Computed values

Within scalar-relativistic MP2, an isolated Na⁰–Tc⁰ atom pair (lowest electronic state found, classical scattering by the repulsive part of the potential, by centre-of-mass energy) (remark: not checked against measurements; less sure, as one determinant describes the pair poorly) is found to have a momentum-transfer cross section at 100 eV of 3.42 Å², a momentum-transfer cross section at 300 eV of 1.94 Å², a momentum-transfer cross section at 1000 eV of 0.959 Å² and a momentum-transfer cross section at 3000 eV of 0.453 Å².
Within PBEsol, Si at the coincidence interface of Ir(111) with Si-terminated 3C-SiC(111) (one solute atom per 0.77 nm², matched at 4:3 surface cells, rotated by 30°, SiC strained by 1.9% and 1.9%) (remark: the same calculation in r2SCAN missed its lab check; an idealized interface, with no sites tried inside the SiC; the conductor would break within itself first; includes a transfer of charge that parted faces wouldn't have) is found to have a Rice-Wang ΔW$_{sep}$ per solute, solute retained on the cleaved SiC surface (< 0 embrittling) of -0.29 eV.
MoCl5 adsorbed on clean tantalum (110) surface (1.23 nm² cell) was studied in r²SCAN+rVV10 (remark: a lower, reacted state exists), where its d$_{min}$(Cl_molecule–Ta_surface) equals 2.59 Å, its maximum Mo-Cl bond elongation upon adsorption equals 16 % and its net Bader charge of the adsorbed molecule equals -2.70 e.
Within r²SCAN+rVV10//rev-vdW-DF2, the bond scission of adsorbed Ta(CH$_2$)(CH$_3$)$_2$Cl$_2$ that gives Ta(CH$_3$)$_2$Cl$_2$* and CH$_2$* on the Al-terminated (110) surface of Al$_3$Ta (remark: this method puts whole depositions too far uphill) is found to have a Δ$_r$E for separately adsorbed species of -0.48 eV.
Within HSE06 on r²SCAN geometries, the γ-line for a rigid shift of 1/2[1-10] on the (111) plane of GaAs (No. 216) (in the shuffle set, with 2×10²⁰ free electrons per cm³) (remark: not checked against measurements) is found to have an unstable stacking-fault energy, relaxed only along the normal of 1278 mJ/m².
Within r2SCAN, an O atom (bonded to 2 In and 3 Zn at 2.04 to 2.43 Å) in amorphous In-Ga-Zn-O (In:Ga:Zn = 5:1:6) (defect-free, quenched sample 4) (remark: such values missed their lab check; a learned potential made the glass) is found to have a ¹⁷O quadrupole coupling C_Q (eQV_zz/h) of 1.45 MHz and an asymmetry parameter η of the electric field gradient tensor of 0.83.
Within r²SCAN with half a core hole, an O atom (neighbours Ga at 1.81 Å (which has 4 O), In at 2.01 Å (5 O), Zn at 2.07 Å (4 O)) in amorphous In-Ga-Zn-O (In:Ga:Zn = 2:2:1) (defect-free, quenched sample 4, 1 eV broadening, energy scale calibrated to ZnO's measured peak) (remark: not checked against measurements; a learned potential made the glass) is found to have an O K-edge σ$_{abs}$ at peak 1 of 2 of 0.96 Mb and an O K-edge absorption cross section at the 2nd of 2 peaks of 0.91 Mb.
The reaction BCl3(g) → BCl2* + Cl* (dissociative adsorption) at the two atoms of one dimer (bare Si and bare Si) on Cl-terminated Si(001)-2×1 (except at the reaction site) (2.36 nm² cell) was studied in r²SCAN+rVV10 (remark: so low a frequency is only rough), where its lower bound for the imaginary frequency ν‡ at the saddle point equals 123 cm^-1.
The initial uptake of Mo(CO)6 after the inhibitor pyridine (100 Pa; a full layer wherever it stays) on Mo(110) (clean) vs. a-SiO$_2$ (4.1 OH nm⁻²) (precursor at 10 Pa) was studied in transition-state theory on optB88-vdW//r²SCAN+rVV10 (no better than guessing on published processes) (remark: r2SCAN+rVV10 missed its lab check on sticking probabilities; first steps on ideal surfaces, not a film's selectivity; one patch of a glass that a learned potential made; the slab has a lower form; this approach missed its lab check on selectivity; uptake on Mo(110) is rough), where its log10 of the uptake rate ratio of Mo(110) to SiO$_2$ at 150 °C equals -37.3, its log10 of the uptake rate ratio of Mo(110) to SiO$_2$ at 250 °C equals -30.8 and its log10 of the uptake rate ratio of Mo(110) to SiO$_2$ at 350 °C equals -26.3.
the reaction TiCpCl3(g) + 2 SiH3CH3(g) → TiSi2(s) + 7/5 CpH(g) + 14/5 H2(g) + 3 HCl(g) was studied in r²SCAN+rVV10//rev-vdW-DF2 (remark: this method missed its lab check, putting depositions too far uphill), where its reaction energy (electronic) equals 5.35 eV, its reaction Gibbs energy at 200 °C with all gaseous species at partial pressures of 1 bar equals 2.70 eV, its reaction Gibbs energy at 300 °C with all gaseous species at partial pressures of 1 bar equals 2.23 eV and its reaction Gibbs energy at 400 °C with all gaseous species at partial pressures of 1 bar equals 1.75 eV.
Within transition-state theory on rev-vdW-DF2//r²SCAN+rVV10, the reaction [C7H17NO2Si]H* + MoO2Cl2 → [C7H17NO2Si]MoO2Cl* + HCl at a full inhibitor layer of (3-aminopropyl)triethoxysilane (bound by APTES + H* → SiC7H18NO2* + C2H6O; 1.4 per nm²), less one molecule per cell, on a-SiO$_2$ with a surface OH coverage of 4.1 per nm² (1.45 nm² cell, gas at 10 Pa) (remark: not checked against measurements; one patch of a glass that a learned potential made; the slab has a lower form; with estimated vibrations) is found to have a log10 of the site-normalized net reaction rate in s⁻¹ at 250 °C, with competing channels neglected of -3.0, a log10 of the site-normalized net reaction rate in s⁻¹ at 400 °C, with competing channels neglected of -2.3 and a log10 of the site-normalized net reaction rate in s⁻¹ at 550 °C, with competing channels neglected of -1.9.
Within r2SCAN, In (I4/mmm) (body-centred tetragonal structure, in tension along [001], other stresses relaxed) (remark: in r2SCAN the structure is unstable, or nearly so, even before it's strained) is found to have a transverse strain perpendicular to the loading direction and to [100] at 45% tensile strain of -7.1 %, a transverse strain perpendicular to the loading direction and to [100] at 47.5% tensile strain of -7.1 % and a transverse strain perpendicular to the loading direction and to [100] at 50% tensile strain of -7.2 %.